Simulation summary

We ran DFT-r2SCAN on Si2Zr3 in P4/mbm, tetragonal and found that its modulus of elasticity in shear is 94 GPa and its tensile modulus is 231 GPa.